Calculated properties

crystal & space group & case & method & result & expt. \\
\hline
Fe4PtPdNi2 & Pmm2 & - & PBEsol & magnetic moment per atom 1.6 μB/atom & - \\
tetragonal hafnium dioxide & - & - & PBE & unit-cell parameter a 3.589 Å; c lattice constant 5.229 Å; density ρ 10.38 g/cc; mean nearest-neighbour distance 2.064 Å & HfO2 (tetragonal, P42/nmc): density 10.01 g/cm³ (high-temperature phase) \\
Ga2AsBi & P-4m2 & at 1 GPa & PBEsol & volume per atom 22 Å^3/atom & - \\
α-germanium(IV) nitride & - & -1% biaxial strain in the (0001) plane & r2SCAN & electron effective mass 0.26 mₑ & - \\
intermetallic CdAl7 & P4/mmm & - & optB86b-vdW & density of states N(E) averaged over approximately E_F ± 0.2 eV 0.428 states/eV per atom & - \\
aluminium telluride & R3 & - & BLYP & theoretical E_g (direct) 0.625 eV & Al2Te3 (hexagonal, P63mc): band gap 2.3 eV \\
Ta2NbSi6 (tantalum niobium silicide) & C222 & +1% biaxial strain in the (001) plane & PBEsol & E(ε) − E(0) 3.653 meV atom⁻¹; ⟨σ_∥⟩ (tension positive) 4.158 GPa & - \\
Ga2AlAs3 & Imm2 & -0.75% biaxial strain in the (001) plane & PBE & volume per atom 24 Å^3/atom & - \\